Relaxed structures from a DFT study of the aqueous cleavage of the Si-O bond of Si(OH)3-OSO2OH (a cluster model of SiO2 in sulfuric acid) by OH⁻ with N(CH3)4⁺; 3 further explicit waters, its parts already together

They can include metastable forms and fragments. Learned potentials proposed many of the starting structures.

The reactants' complex (4 C, 23 H, 1 N, 11 O, 1 S and 1 Si atoms, singlet), relaxed in B3LYP-D4 in a continuum of water:
41
pbc="F F F"
O -0.04 -1.459 2.694
S -1.209 -1.505 1.818
O -2.094 -0.357 2.001
O -1.892 -2.787 1.823
O -0.629 -1.292 0.348
Si -0.308 -2.275 -0.975
O 0.85 -3.347 -0.614
O 0.214 -1.236 -2.108
O -1.632 -3.105 -1.405
O -3.874 -1.685 -1.714
C 0.255 2.028 0.553
N 1.735 1.9 0.339
C 2.24 0.69 1.066
C 2.015 1.753 -1.126
C 2.425 3.123 0.861
O -3.154 0.602 -0.372
O -1.372 0.891 -2.463
O 2.169 -2.82 1.662
H -3.713 -0.853 -1.206
H 1.406 -3.192 0.199
H -0.36 -0.441 -2.295
H -2.483 -2.602 -1.548
H -4.622 -2.114 -1.271
H 0.068 2.129 1.628
H -0.097 2.917 0.017
H -0.23 1.128 0.166
H 3.321 0.611 0.9
H 1.726 -0.191 0.672
H 2.023 0.809 2.133
H 1.624 2.635 -1.646
H 1.517 0.845 -1.483
H 3.1 1.675 -1.266
H 2.208 3.215 1.932
H 2.044 3.996 0.318
H 3.503 3.011 0.697
H -2.797 0.329 0.505
H -3.809 1.293 -0.191
H -1.917 0.808 -3.26
H -2.011 0.851 -1.712
H 2.345 -3.624 2.174
H 1.454 -2.355 2.151

The products' complex (4 C, 23 H, 1 N, 11 O, 1 S and 1 Si atoms, singlet), relaxed in B3LYP-D4 in a continuum of water:
41
pbc="F F F"
O -2.081 -0.382 -2.789
S -1.628 0.501 -1.734
O -0.203 0.842 -1.811
O -2.439 1.836 -1.952
O -1.977 0.013 -0.384
Si 0.549 1.616 1.809
O -0.232 0.188 1.69
O -0.17 2.684 2.806
O 2.001 1.368 2.528
O -1.607 3.751 -0.464
C 1.537 -2.424 -2.309
N 1.843 -2.45 -0.841
C 2.41 -1.124 -0.43
C 2.84 -3.532 -0.555
C 0.582 -2.718 -0.075
O -2.694 3.298 2.005
O 0.697 2.289 0.315
O -3.945 1.022 1.289
H -2.111 2.603 -1.336
H -0.871 0.071 0.947
H -3.295 0.627 0.666
H 2.602 0.726 2.123
H -2.094 3.71 0.396
H 2.467 -2.221 -2.854
H 0.803 -1.633 -2.496
H 1.131 -3.401 -2.597
H 2.602 -1.145 0.65
H 3.343 -0.961 -0.982
H 1.679 -0.349 -0.677
H 3.752 -3.326 -1.126
H 2.407 -4.493 -0.858
H 3.054 -3.532 0.521
H 0.821 -2.73 0.995
H -0.136 -1.921 -0.293
H 0.185 -3.69 -0.39
H -1.1 2.947 2.587
H -3.277 3.892 2.5
H 0.511 1.725 -0.474
H -0.695 3.488 -0.218
H -4.046 0.366 1.996
H -3.216 2.469 1.826

An intermediate (4 C, 23 H, 1 N, 11 O, 1 S and 1 Si atoms, singlet), relaxed in B3LYP-D4 in a continuum of water:
41
pbc="F F F"
O -3.718 0.811 1.432
S -3.34 0.852 0.022
O -4.193 1.756 -0.772
O -3.273 -0.496 -0.582
O -1.907 1.428 -0.04
Si -0.819 1.7 -1.586
O -0.95 0.074 -1.975
O -1.956 2.731 -2.228
O 0.354 2.184 -0.486
O 1.127 -1.5 -2.709
C 1.052 -1.18 0.836
N 0.22 -1.374 2.068
C -0.175 -0.037 2.619
C 1.014 -2.124 3.094
C -1.012 -2.154 1.719
O 0.315 2.031 -2.885
O 3.003 1.525 -0.55
O 2.429 0.713 -2.934
H 1.385 -2.071 -1.97
H -1.681 -0.389 -1.512
H -2.835 2.665 -1.805
H 0.063 2.113 0.435
H 0.318 -1.013 -2.402
H 0.454 -0.643 0.093
H 1.339 -2.166 0.451
H 1.941 -0.599 1.103
H 0.736 0.524 2.854
H -0.77 -0.198 3.526
H -0.767 0.488 1.862
H 1.909 -1.539 3.337
H 1.295 -3.097 2.674
H 0.392 -2.258 3.987
H -1.579 -1.594 0.967
H -1.61 -2.284 2.629
H -0.706 -3.128 1.32
H -0.097 2.052 -3.761
H 1.544 1.303 -2.978
H 2.07 1.843 -0.453
H 3.555 2.322 -0.529
H 2.813 0.967 -2.025
H 2.061 -0.236 -2.846

An intermediate (4 C, 23 H, 1 N, 11 O, 1 S and 1 Si atoms, singlet), relaxed in B3LYP-D4 in a continuum of water:
41
pbc="F F F"
O -3.755 1.168 1.562
S -3.44 1.11 0.142
O -4.214 2.065 -0.665
O -3.507 -0.256 -0.408
O -1.945 1.549 0.017
Si -0.944 1.652 -1.49
O -1.168 0.05 -1.894
O -1.922 2.765 -2.228
O 0.364 2.089 -0.556
O 0.845 -1.789 -2.282
C 1.52 -0.854 1.201
N 0.369 -1.371 2.011
C -0.368 -0.217 2.624
C 0.885 -2.268 3.095
C -0.562 -2.139 1.125
O 0.21 1.85 -2.948
O 3.096 1.658 -0.725
O 2.286 0.405 -3.026
H 1.081 -2.181 -1.427
H -1.923 -0.357 -1.419
H -2.803 2.837 -1.812
H 0.175 2.089 0.394
H 0.089 -1.185 -2.087
H 1.127 -0.192 0.423
H 2.039 -1.708 0.75
H 2.195 -0.303 1.865
H 0.329 0.341 3.26
H -1.198 -0.614 3.221
H -0.749 0.418 1.818
H 1.56 -1.689 3.735
H 1.422 -3.103 2.629
H 0.032 -2.639 3.675
H -0.925 -1.469 0.339
H -1.399 -2.504 1.731
H -0.012 -2.979 0.686
H -0.225 1.83 -3.816
H 1.064 1.253 -3.008
H 2.144 1.899 -0.64
H 3.555 2.494 -0.896
H 2.753 0.765 -2.232
H 1.919 -0.47 -2.744
